Simulation summary

Compound; Space group; Case; Theory; Remark; Result
NbWS4; C2/m; -; rVV10; -; bulk modulus B0 51 GPa
SrCsI3; Cmcm, No. 63; -; SG4; doubtful: it includes the strain energy of another functional's geometry; enthalpy of formation -1.73 eV/atom
Ge3Si6C; Cm, No. 8; under uniaxial strain of +3% in the [001] direction, other dimensions fixed; r2SCAN meta-GGA; without LO-TO splitting; highest phonon wavenumber at q = 0 (without LO–TO splitting) 604 cm-1
ZnBa2SeO6; Fm-3m, No. 225; -; HSEsol+SOC; -; computed smallest direct gap 1.357 eV
BaSr3Co2Pd2N2; Fmmm; -; r2SCAN meta-GGA; -; "DOS near EF (about ±0.4 eV) 0.423 states/eV per atom; max. Γ phonon freq. (computed cell) 838.4 cm-1"
Ti2BP; P63/mmc, No. 194; -; r2SCAN meta-GGA; -; atomic volume 13.5 Å³/atom
Pb4S2SeTe; C2/m, No. 12; -; DFT-LDA; -; computed smallest direct gap 0.413 eV
SnCSi; P-3m1, No. 164; -; HSE06 hybrid DFT; -; enthalpy of formation 0.48 eV/atom
Sb3Ga2As5; R3m, No. 160; -; optB88-vdW; doubtful: it includes the strain energy of another functional's geometry; enthalpy of formation 0.06 eV/atom
PdNiFe2; C2/m, No. 12; -; DFT (PBEsol); -; computed band gap 0.00 eV
Ti; P6/mmm, No. 191; ε_[1-100] = -2.4%, uniaxial; GFN1-xTB (tight binding); without LO-TO splitting; highest phonon wavenumber at q = 0 (without LO–TO splitting) 296 cm-1
Nb6CN2; P-31m; -; DFT (PBEsol); -; bulk modulus B0 270 GPa